Calculated properties

When silicon disulfide (No. 14) (non-spin-polarized) is calculated with r²SCAN+rVV10, the enthalpy of formation is -0.8 eV atom⁻¹. Experiment gives SiS2 (Ibam) a formation enthalpy of -250.6 kJ/mol (298 K).